First-principles data

At the transition-state theory on r2SCAN+rVV10 (no better than guessing on published processes) level, the initial uptake of HfI4 after the inhibitor bis(dimethylamino)dimethylsilane (100 Pa; a full layer wherever it stays) on clean (111) surface of copper in comparison with amorphous HfO2 bearing 6.7 OH per square nanometer (under 10 Pa of precursor) (remark: this method missed its lab check on sticking probabilities; first steps on ideal surfaces, not a film's selectivity; one patch of a glass that a learned potential made; this approach missed its lab check on selectivity; uptake on Cu(111) may be too high; uptake on HfO2 may be too high) shows a decadic logarithm of the uptake rate ratio r(Cu(111))/r(HfO2) at 150 °C of 0.0, a decadic logarithm of the uptake rate ratio r(Cu(111))/r(HfO2) at 250 °C of 0.0 and a decadic logarithm of the uptake rate ratio r(Cu(111))/r(HfO2) at 350 °C of 0.0.